First-principles data

Fm-3m Na2Se(111) on Fm-3m PbS(111) by r2SCAN+rVV10 with HSE06 band edges (remark: this method missed its lab check) → CBM of the film relative to the substrate 1.37 eV
P21/m Bi2In4S9(001) on Fddd Sc2Se3(001) by r2SCAN+rVV10 with HSE06 band edges (remark: this method missed its lab check) → CBM of the film relative to the substrate 0.20 eV
ZnSnP2(101) on a CuAlSe2(101) substrate, coincidence cell 2 by r2SCAN+rVV10 with dielectric-dependent hybrid r2SCAN band edges (remark: this method missed its lab check) → CBM of the film relative to the substrate -0.27 eV
Si3Ge(110) [diamond structure (100)] on a BiOF(001) substrate by r2SCAN+rVV10 with HSE06 band edges (remark: this method missed its lab check) → CBM of the film relative to the substrate -0.62 eV
I4/mmm SnF4(001) on Pnma PbBi2S4(001) by r2SCAN+rVV10 with HSE06 band edges (remark: this method missed its lab check) → CBM of the film relative to the substrate -0.76 eV
BiOF(001) on a TiCoSb(100) substrate by r2SCAN+rVV10 with HSE06 band edges (remark: this method missed its lab check) → CBM of the film relative to the substrate -0.28 eV
Bi2O2Se(101) on a HgCdO2(010) substrate by r2SCAN+rVV10 with HSE06 band edges (remark: this method missed its lab check) → CBM of the film relative to the substrate 0.29 eV
PbI2(0001) [4H polytype] on a GaP(111)B substrate by r2SCAN+rVV10 with HSE06 band edges (remark: this method missed its lab check) → CBM of the film relative to the substrate -2.24 eV
I4/mmm Bi2O2Se(101) on P4mm PbTiO3(100) by r2SCAN+rVV10 with HSE06 band edges (remark: this method missed its lab check) → CBM of the film relative to the substrate -1.21 eV
P21/c Bi2O3(010) on Pm-3m LaAlO3(110) by r2SCAN+rVV10 with HSE06 band edges (remark: this method missed its lab check) → CBM of the film relative to the substrate -1.32 eV
PbSe(111) on a ZnSb(001) substrate by r2SCAN+rVV10 with HSE06 band edges (remark: this method missed its lab check) → CBM of the film relative to the substrate -0.07 eV
KLuS2(10-14) on a Pb2ZrTiO6(110) [perovskite (100)] substrate by r2SCAN+rVV10 with HSE06 band edges (remark: this method missed its lab check) → CBM of the film relative to the substrate 1.45 eV